orthorhombic YScSi2 [Amm2, no. 38] by DFT-PBEsol -> lowest optical phonon frequency at Γ (imaginary shown as negative) 171.2 cm⁻¹